DFT results

Task: estimate the r2SCAN meta-GGA result for Ni3Al2Si3 in Pmmn.
Answer: E_form -0.5 eV/atom